r2SCAN+rVV10 gives Mg3MnSe4 (Pmn21) a band-gap shift per unit pressure of 62.7 meV/GPa, a theoretical volume deformation potential of the band gap aV of -3.26 eV, a theoretical hydrostatic deformation potential of the lowest direct gap (dE/d ln V) of -3.26 eV, a log-log slope of magnetic moment versus volume of 0.03 and a hydrostatic bulk modulus of 52.0 GPa. DFT-r2SCAN predicts that YNi2RuB (P4/mmm) has an absorption cross section per unit volume of a small sphere in water from 400 to 700 nm of 14 μm²/μm³ and an absorption cross section per unit volume of a small sphere in water from 700 to 1350 nm of 3.9 μm²/μm³.